Simulation summary

interfacial In in the Ru(0001)/Ti-TiN(111) coincidence interface (Ti-terminated TiN), one solute atom per 1.01 nm², matched at 16:13 surface cells, rotated by 13.9°, TiN strained by 0.3% and 0.3% by r2SCAN (remark: not checked against measurements; an idealized interface, with no sites tried inside the TiN; the conductor would break within itself first) => free-surface segregation energy from a substitutional site in bulk Ru (negative if bound) (solute on the TiN fracture surface) -1.62 eV
the aqueous equilibrium [Ce(H2O)8]³⁺ + H2PO2⁻ ⇌ [Ce(H2PO2)(H2O)7]²⁺ + H2O, ligand, in any protonation state: hypophosphite by PBE0-D3(BJ)/SMD//B3LYP-D4 with 12 explicit outer waters (remark: the same calculation in ωB97M-V/SMD missed its lab check; the method's mean absolute error on like measurements is 3.3 log units) => log10 of the binding constant at 25 °C 4.1
clean Ti(0001) surface, O atom (in C2H5O; bonded to C, and to 3 Ti of the surface) of reacted EtOH (split into C2H5O (on Ti) and H (on Ti)), coverage 0.84 per nm² by RPBE ΔSCF on r2SCAN+rVV10 geometries (remark: not checked against measurements; other products may be lower) => core-level O 1s binding-energy shift (relative to O bonded to H and C in gaseous EtOH, after adding the adsorbate-free surface's work function) -2.13 eV
4H-SiC(0001) with a single hydrogen atom chemisorbed on each first-layer Si atom, etch step (*C)3Si• + ClF3(g) → (*C)3SiF + ClF2(g) (the dangling bond taking F from ClF3), 0.98 nm² cell by rev-vdW-DF2//r2SCAN+rVV10 (remark: not checked against measurements; a state is metallic, and so sensitive to the k-mesh; a structure isn't fully relaxed; on the hexagonally stacked one of this polytype's two terraces) => desorption energy of the gaseous product 0.41 eV
α-quartz SiO$_2$ (P3$_2$21, no. 154), carbon on the oxygen site complexed with fluorine on the oxygen site, net spin 0 μB at charge +1 and 1 μB at charge 0 by HISS (remark: such barriers missed their lab check, and real ones can be far lower) => classical capture barrier from the configuration-coordinate curves (hole capture at charge 0) 0.17 eV, Marcus capture barrier (hole capture at charge 0) 0.11 eV
Si0.5Ge0.5(100)-(2×1), with one H on each dimer atom, etch step (*Ge)(*Si)SiH2 → the surface without it + SiH2(g) (SiH2 leaving; once the site has reacted with 1 H2), at the Si that starts bonded to H at 1.49, H at 1.49, Si at 2.35 and Ge at 2.39 Å, whose 2.39 Å bond breaks, whose 2.35 Å bond breaks, 1.22 nm² cell by HSE06-D3(BJ)//r2SCAN+rVV10 with a ωB97M-V cluster correction (remark: r2SCAN+rVV10 missed its lab check on desorption; one random arrangement of the alloy) => reaction energy (to the separated products) 4.80 eV
Ga1 N1, arsenic on the nitrogen site complexed with manganese on the gallium site, charge +2, spin 1, about C3v symmetry, nucleus: N with 1 Mn at 1.81 Å and 3 Ga at 2.01 to 2.03 Å, 1.81 Å from the atom with the most spin, mean of 3 alike by HSE06 => isotropic ¹⁴N hyperfine coupling a -4.56 MHz, axial ¹⁴N hyperfine coupling b (A∥ = a + 2b) -2.70 MHz, quadrupole coupling eQVzz/h of ¹⁴N 0.78 MHz, field-gradient asymmetry η 0.76, net spin on the atom (in its Voronoi cell) -0.094 electrons, net s spin on the atom (in its PAW sphere) -0.005 electrons
clean β2(2×4) reconstruction of GaAs(001), neutral O atom on As's site, 2.55 nm² cell by r2SCAN+rVV10 (remark: the dopant has lost some of that site's bonds) => mean length of the O atom's bonds to the host (in the seventh atomic layer) 1.99 Å